Calculated properties

monoclinic Ca3PCl3 [Pm], on the lattice of Cd3PCl3 | WC | calculated smallest direct gap: 1.937 eV
orthorhombic MgScNO [Pmma] | BEEF-vdW (remark: without LO-TO splitting) | top optical phonon: 572 cm⁻¹
hexagonal YLuAl6 [P-6m2] | r²SCAN | energy of formation: -0.5 eV per atom
monoclinic BaMgB2O5 [C2], +0.5% biaxial strain in the (100) plane | SevenNet-0+D3(BJ) (machine-learned potential) | energy relative to the unstrained cell: 0.208 meV/atom | mean in-plane stress, positive in tension: 0.504 GPa